With r2SCAN+U, we obtain for CoZnPb₂Ge₂O₈ (space group P3) a formation energy of -1.65 eV/atom.
Calculations on Ga₅P₃Se₃ (space group Pc) with r2SCAN+rVV10 yield a formation energy of -0.59 eV/atom.